Simulation summary

rhombohedral hexaiododisilane (SiI3) (R-3, rhombohedral) by PET-OMat-S+D3(BJ) (machine-learned potential) → stiffness matrix element C44 2.53 GPa, Hill-averaged Poisson ratio 0.230
TaAgCu4 (F-43m) by SCAN+rVV10 → electronic DOS in a window of about ±0.2 eV centered on the Fermi energy 0.215 states/eV per atom
orthorhombic Ba1 Ca3 Te4 (Cmmm, orthorhombic) by HSE06 → calculated band-gap energy 2.25 eV
monoclinic C2 Hf3 Zr1 (Pm, monoclinic), uniaxial strain ∥ [010]: -2% by PBEsol → calculated band-gap energy 0.00 eV